First-principles data

- bare C54-TiSi2(001), reaction Hf(NMe2)4 → C8H23HfN4* + H* (by C-H scission; Hf(NMe2)4 = tetrakis(dimethylamido)hafnium) at a full inhibitor layer of butylphosphonic acid (bound by BuPO3H2 → PC4H10O3* + H*; 3.8 per nm²), less one molecule per cell,, 1.57 nm² cell, gas at 10 Pa: transition-state theory on optB88-vdW//r2SCAN+rVV10 (remark: not checked against measurements; assumes that the H is carried off; the slab has a lower form; with estimated vibrations) log₁₀ of the net reaction rate per surface site (s⁻¹) at 150 °C, side reactions ignored -7.3, log₁₀ of the net reaction rate per surface site (s⁻¹) at 250 °C, side reactions ignored -7.2, log₁₀ of the net reaction rate per surface site (s⁻¹) at 350 °C, side reactions ignored -7.2
- Ti (space group P6_3/mmc), shear displacement of 1/3[-12-10] across the (10-10) slip plane, εzz = +3% (z ∥ plane normal), enthalpy at the corresponding fixed σzz: DFT (r2SCAN) (remark: not checked against measurements; this method probably overstates the magnetism; the true top may lie between two points) τ_max (relaxed only along the normal) 3.39 GPa
- (001)Si/SiO2 structure (model no. 2), Si atom (bonded to 4 Si at 2.32 to 2.39 Å; 2.5 Å from the defect's centre; 1.4 Å into the Si from the interface) at an O vacancy with added H (charge 0; spin moment 1 μB; 1.1 Å into the Si from the interface) in a stack: r2SCAN ΔSCF on HSE06 geometries (remark: atoms' shifts narrowly missed their lab check; one small model of the interface; the mean of any spin-split line; the passivant doesn't stay bonded at the defect; the frozen core made Si's shifts 12% too large in test molecules) change in the same atom's Si 2p binding energy on introducing the defect -0.85 eV
- aqueous H2O2/F⁻ oxidation of the Ge-Si bond in a Ge(SiH3)(OH)2-SiH3 cluster representing SiGe, 3 additional explicit water molecules, 1 M preassociated etchant, stepwise oxidation: LC-ωPBE-D3(BJ)/SMD//B3LYP-D4 (remark: this method missed its lab check; the change with temperature is unreliable; ωB97M-V's barriers for Ge and SiGe are far above those from measured etch rates) lg(k/s⁻¹) per bond from Eyring theory at 80 °C and c(preassociated etchant) = 1 mol/L -4.7
- OH⁻ + Si(OH) fragmentation channel in DEA to gaseous Si(OH)2: ωB97M-V//ωB97X-D3(BJ) (remark: not checked against measurements) thermodynamic energy threshold E_thr at 0 K 3.71 eV
- MoN (space group Pnma), H interstitial, another low-lying interstitial site, hydrogen adjacent to 3 molybdenum and 4 nitrogen atoms, 1.73 Å from the nearest molybdenum position in the perfect crystal: DFT (r2SCAN) QTAIM atomic charge q(H) -0.18 e, V_Bader(H) 2.5 Å^3
- interstitial H at the coincidence interface of Si-terminated CoSi2(111) with N-terminated wurtzite AlN(000-1), Γ = 1/1.10 atoms/nm², 9:13 interface supercell, twisted by 13.9°, AlN lattice strained 0.7% and 0.7%: DFT (r2SCAN) (remark: not checked against measurements; an idealized interface, with no sites tried inside the AlN; the conductor would break within itself first; includes a transfer of charge that parted faces wouldn't have) surface segregation energy of an interstitial solute from bulk CoSi2 onto the AlN fracture surface (< 0 when bound) -3.38 eV
- zinc-blende GaAs (space group F-43m), Ba on Ga's site: DFT (r2SCAN) no. of unpaired e⁻ (charge +1) 0.0, no. of unpaired e⁻ (charge 0) 1, no. of unpaired e⁻ (charge -1) 0.0, μ_Ba in the PAW sphere at defect charge state q = 0 0.03 μB